First-principles data

r2SCAN+rVV10 on rescaled rev-vdW-DF2 geometries predicts that Ge in place of one Si atom 0.5 Å below the Si-terminated tetragonal MoSi2(112) surface (remark: the same calculation in rev-vdW-DF2 missed its lab check on pure metals) has a substitution energy of Ge for Si relative to bulk Ge and bulk Si of 0.08 eV and a segregation energy relative to the equivalent site 4.4 Å below the surface (negative if this site is favored) of -0.52 eV.

r2SCAN predicts that a freestanding 1.71-nm-diameter nanowire oriented along the [100] direction of NiAl (Pm-3m, No. 221) (periodic Al₂₈Ni₂₈ cell of 56 atoms, current parallel to the wire at 300 K, weighted by atomic-sphere projections) has a ballistic conductance fraction at undercoordinated sites of 54.0 %.

r2SCAN+rVV10 gives the reaction SiH4(g) + Cl* → H* + SiH3Cl(g) (exchange with a surface group; the two bonds swap partners) at a surface Si atom that is rebonded to a step on Cl-covered Si(001)-2×1 with rebonded SB steps (4.73 nm² cell) (remark: not checked against measurements) an activation energy from the adsorbed state of 1.65 eV, a transition-state energy relative to the separated reactants of 1.40 eV, an energy barrier of the reverse surface reaction, from adsorbed products of 1.47 eV and an energetic span of the reaction path, desorption included (largest rise from any state to a later one) of 1.65 eV.

rev-vdW-DF2 predicts that SiH3SiH2 adsorbed on Mo(110) precovered with 10.7 Si per nm² (1.12 nm² cell) (remark: this method missed its lab check on clean surfaces) has an E_f (vs. SiH₄(g), H₂(g)) of -0.93 eV and an adsorption energy penalty vs. the clean surface (positive = weaker binding) of 1.31 eV.

HSE06 on r2SCAN geometries (VASP) gives substitutional Sb on the In site at the (111) intrinsic stacking fault in InAs (F-43m, No. 216) (0 charge state, referenced to the corresponding site in the bulk) (remark: not checked against measurements) an E_seg (hexagonal stacking, 0.4 Å from the fault midplane toward the cation face) of -0.076 eV and an E_site (hexagonal stacking, 3.1 Å from the fault midplane toward the anion face) of -0.021 eV.

ωB97X-D3(BJ) gives gaseous MoH6 (name: molybdenum hexahydride) a ZPE of 1.231 eV, a lowest harmonic frequency of 714 cm^-1 and a highest harmonic frequency ω_max of 2153 cm^-1.

harmonic transition-state theory on rev-vdW-DF2 gives the formation of Mo(NH₂)* and CO* from Mo(NH₂)(CO)* on the Mo/N-terminated (001) facet of β-phase Mo₂N (remark: this method missed its lab check on barriers) a log10 of the forward rate constant in s⁻¹ at 200 °C of 6.8, a log10 of the forward rate constant in s⁻¹ at 300 °C of 8.0 and a log10 of the forward rate constant in s⁻¹ at 400 °C of 8.8.

r2SCAN+rVV10 gives the reaction Si-O + HCl → Si-Cl + H-O of one molecule with one Si-O bond in amorphous SiO2 (at one 1.63 Å bond picked for a low transition state, with the attacked Si bonded to 4 O, and the leaving O to 2 Si at an angle of 122° to the bond) (remark: a learned potential made the glass; the highest of 2 saddles; rough, as the saddle's unstable mode wasn't resolved) a zero-point vibrational energy (ZPVE) correction to the saddle-point energy relative to the free molecule and the gas-free glass of 0.08 eV.